First-principles data

monoclinic HfO2 (P21/c), Si on Hf's site, charge -2 / r²SCAN + T-matrix (remark: not checked against measurements; the defect's scattering is probably a little low; a charged defect's resonance can depend on the cell's size; the host's anharmonic force constants fit less well than usual) / f_res,min from the phonon scattering phase shifts, sharp or broad resonance: 4.4 THz
α-cristobalite SiO2(101) surface with 4.9 single silanol groups per nm², band of the O-H stretch of weakly hydrogen-bonded OH bonded to Si (one mode per cell) at the reacting site before the step O-HfCl3* + iPrOH → O-HfCl2(OiPr)* + HCl (earlier: HfCl4 binds at O-H and loses Cl as HCl), A_cell = 1.6 nm² / r²SCAN+rVV10 (remark: not checked against measurements) / infrared intensity I⊥ (per cell, field perpendicular to the surface plane): 2.7 km/mol